DFT results

| Compound | Case | Functional | Remark | Binding energy (positive if bound) relative to 2 separate atoms of interstitial H 5.8 Å into the amorphous InGaZnO4 (Fermi level at the VBM of amorphous InGaZnO4) [eV] | Binding energy (positive if bound) relative to 2 separate atoms of interstitial H 5.8 Å into the amorphous InGaZnO4 (Fermi level at mid-gap of amorphous InGaZnO4) [eV] | Binding energy (positive if bound) relative to 2 separate atoms of interstitial H 5.8 Å into the amorphous InGaZnO4 (Fermi level at the CBM of amorphous InGaZnO4) [eV] |
|---|---|---|---|---|---|---|
| V_O + 2 H near the a-HfO₂/a-InGaZnO₄ interface | 2.0 angstroms inside the InGaZnO₄ (amorphous) from interface 2 | HSE06 | one site in one model; a nearby site is lower; a lower state of another sort isn't counted; a lower structure may be missing; the passivant doesn't stay bonded at the defect; not checked against measurements | -0.83 | -0.83 | -0.83 |